Computed values

Q: What does r2SCAN give for tetragonal Nb<sub>3</sub>Ge<sub>2</sub> [P4/mbm, tetragonal]?
A: The bulk modulus is 187 GPa.

Q: What does r2SCAN+rVV10 give for trigonal NiPt<sub>2</sub> [P-3m1, trigonal] (spin polarisation off)?
A: The volume is 13.7 Å³ per atom.